Computed values

HSE06 gives a near-interface Si dangling bond with three Si back-bonds at HfO2/Si(001) (0.7 Å into the Si from interface 2, the lower (001) face of Si against HfO2, total charge 0, reaction: Si• + H2O → Si-OH + H) (remark: one path at one site in one model; the released atom ends up bonded, not free; an end point may not be fully relaxed; more than one step, with one saddle converged; not checked against measurements) an energy of the transition state relative to the neutral dangling bond alone and H2O in the gas of -0.25 eV. HISS predicts that an As dangling bond (back-bonded to two Ga) near the Al2O3/As-terminated GaAs(001) interface (0.7 Å into the GaAs from interface 1, the upper As-terminated (001) face of GaAs against Al2O3, total charge 0, reaction: among the atoms of As• + H2O, a step that breaks O-H and forms As-H and Al-O) (remark: one path at one site in one model; a more direct path may be much lower; not checked against measurements) has an energy of the transition state relative to the neutral dangling bond alone and H2O in the gas of -0.29 eV. HISS predicts that a near-interface Si dangling bond with three Si back-bonds at Al2O3/Si(001) (0.5 Å into the Si from interface 2, the lower (001) face of Si against Al2O3, total charge 0, reaction: Si• + H2O → Si-OH + H) (remark: one path at one site in one model; the released atom ends up bonded, not free; an end point may not be fully relaxed; not checked against measurements) has an energy of the transition state relative to the neutral dangling bond alone and H2O in the gas of 1.04 eV. HSE06 gives a Si dangling bond (backed by three Si, a centre of the Pb family) near the interface of SiO2 on (110) silicon (0.9 Å into the Si from interface 1, total charge 0, reaction: Si• + H2O → Si-OH + H) (remark: one path at one site in one model; the bonds that change differ from those named; the released atom ends up bonded, not free; not checked against measurements) an energy of the transition state relative to the neutral dangling bond alone and H2O in the gas of 0.95 eV and an energy of the final state relative to the neutral dangling bond alone and H2O in the gas of -0.01 eV.